1. α-quartz SiO2(0001) with 9.7 geminal silanols per nm², etch step (*O)2SiF2 + NH3(g) → (*O)SiF2(NH2) + *OH (NH3 breaking the Si-O back bond), 1.44 nm² cell: transition-state theory on HSE06-D3(BJ)//r²SCAN+rVV10 (remark: r2SCAN+rVV10 missed its lab check on barriers; a higher saddle may lie on the way) log10 of the forward rate per vacant site (s⁻¹) from the gas at a reactant partial pressure of 1 Torr and 250 °C -8.9, log10 of the forward rate per vacant site (s⁻¹) from the gas at a reactant partial pressure of 1 Torr and 600 °C -4.8, log₁₀ of the surface reaction rate constant k (s⁻¹) from the adsorbed state at 25 °C -18.3, log₁₀ of the surface reaction rate constant k (s⁻¹) from the adsorbed state at 250 °C -5.8, log₁₀ of the surface reaction rate constant k (s⁻¹) from the adsorbed state at 600 °C 0.8
2. Ge(100)-(2×1), with one H on each dimer atom, etch step (*Ge)2(*GeH)GeH + NH3(g) → (*Ge)2GeH(NH2) + *GeH2 (NH3 breaking the Ge-Ge dimer bond), 1.28 nm² cell: transition-state theory on HSE06-D3(BJ)//r²SCAN+rVV10 with a ωB97M-V cluster correction (remark: r2SCAN+rVV10 missed its lab check on barriers) log10 of the forward rate per vacant site (s⁻¹) from the gas at a reactant partial pressure of 1 Torr and 25 °C -13.9, log10 of the forward rate per vacant site (s⁻¹) from the gas at a reactant partial pressure of 1 Torr and 250 °C -6.5, log10 of the forward rate per vacant site (s⁻¹) from the gas at a reactant partial pressure of 1 Torr and 600 °C -2.4, log₁₀ of the surface reaction rate constant k (s⁻¹) from the adsorbed state at 25 °C -8.1, log₁₀ of the surface reaction rate constant k (s⁻¹) from the adsorbed state at 250 °C 0.4
3. H-passivated Si(001)-(2×1) with rebonded SB step edges, reaction BCl3(g) + H* → BCl2* + HCl(g) (exchange with a surface group; the two bonds swap partners) at a surface Si atom that is rebonded to a step, cell cross-section 4.73 nm² parallel to the surface: transition-state theory on ωB97M-V//r²SCAN+rVV10 with a CCSD(T) cluster correction (remark: not checked against measurements) log10 of the rate in s⁻¹ per unoccupied site for gas-phase reactant at 1 Torr crossing the barrier at 400 °C -7.9, log10 of the rate in s⁻¹ per unoccupied site for gas-phase reactant at 1 Torr crossing the barrier at 600 °C -5.5, log10 of the rate in s⁻¹ per unoccupied site for gas-phase reactant at 1 Torr crossing the barrier at 800 °C -3.9, log10 of the rate in s⁻¹ per unoccupied site for gas-phase reactant at 1 Torr crossing the barrier at 1000 °C -2.8, log10 k (s⁻¹) for barrier crossing from the adsorbed state, 400 °C 0.2, log10 k (s⁻¹) for barrier crossing from the adsorbed state, 600 °C 3.0
4. 4H-SiC(000-1) covered by adsorbed hydrogen, reaction SiH2Cl2(g) + H* → SiH2Cl* + HCl(g) (exchange with a surface group; the two bonds swap partners) at a surface C atom, calculated in a cell of 0.98 square nanometers: transition-state theory on HSE06-D3(BJ)//r²SCAN+rVV10 with a CCSD(T) cluster correction (remark: not checked against measurements) log10 of the gas-surface reaction rate per available site (s⁻¹) at a reactant partial pressure of 1 Torr and 1100 °C -6.6, log10 of the gas-surface reaction rate per available site (s⁻¹) at a reactant partial pressure of 1 Torr and 1350 °C -5.2, log10 of the gas-surface reaction rate per available site (s⁻¹) at a reactant partial pressure of 1 Torr and 1600 °C -4.2, log10 k for the surface reaction of the adsorbed reactant (k in s⁻¹, 1100 °C) 2.2
5. Si0.5Ge0.5(100)-2×1 capped with one H per dimer atom, etch step (*Si)2(*SiH)GeF + HF(g) → (*Si)2GeF2 + *SiH2 (HF breaking the Ge-Si dimer bond), initial Ge site coordination: 1 F at 1.76 Å + 3 Si at 2.40/2.41/2.45 Å, A_cell = 1.22 nm²: transition-state theory on ωB97M-V//r²SCAN+rVV10 (remark: r2SCAN+rVV10 missed its lab check on barriers; one random arrangement of the alloy) base-10 logarithm of the forward rate per unoccupied site in s⁻¹, from the gas at 1 Torr, 25 °C -17.9, base-10 logarithm of the forward rate per unoccupied site in s⁻¹, from the gas at 1 Torr, 250 °C -8.8, base-10 logarithm of the forward rate per unoccupied site in s⁻¹, from the gas at 1 Torr, 600 °C -3.9, log10 k (k in s⁻¹) at 25 °C, starting from the adsorbed state -15.1, log10 k (k in s⁻¹) at 250 °C, starting from the adsorbed state -3.2, log10 k (k in s⁻¹) at 600 °C, starting from the adsorbed state 3.2
6. bare rutile TiO2(110), etch step Cl2(g) → Cl (on 1 O) + Cl (on 1 Ti) (Cl2 breaking its Cl-Cl bond), 1.15 nm² cell: transition-state theory on rev-vdW-DF2//r²SCAN+rVV10 (remark: not checked against measurements; sensitive to the slab's thickness) base-10 logarithm of the forward rate per unoccupied site in s⁻¹, from the gas at 1 Torr, 25 °C -0.5, base-10 logarithm of the forward rate per unoccupied site in s⁻¹, from the gas at 1 Torr, 250 °C 0.5, base-10 logarithm of the forward rate per unoccupied site in s⁻¹, from the gas at 1 Torr, 600 °C 1.2, log10 k (k in s⁻¹) at 25 °C, starting from the adsorbed state 2.3, log10 k (k in s⁻¹) at 250 °C, starting from the adsorbed state 6.3, log10 k (k in s⁻¹) at 600 °C, starting from the adsorbed state 8.4
7. β-Si3N4(0001) with 6.0 OH and 6.0 NH per nm², etch step (*N)2SiF2 + H2O(g) → (*N)SiF2(OH) + *NH (H2O breaking the Si-N back bond; once the site has reacted with 1 HF; the site also has a dative bond to *NH2), 1.50 nm² cell: transition-state theory on HSE06-D3(BJ)//r²SCAN+rVV10 (remark: r2SCAN+rVV10 missed its lab check on barriers; the surface is metastable, as it has a lower form) log10 of the forward rate per vacant site (s⁻¹) from the gas at a reactant partial pressure of 1 Torr and 250 °C -2.0, log10 of the forward rate per vacant site (s⁻¹) from the gas at a reactant partial pressure of 1 Torr and 600 °C -0.6, log₁₀ of the surface reaction rate constant k (s⁻¹) from the adsorbed state at 25 °C -5.6, log₁₀ of the surface reaction rate constant k (s⁻¹) from the adsorbed state at 250 °C 1.9, log₁₀ of the surface reaction rate constant k (s⁻¹) from the adsorbed state at 600 °C 5.9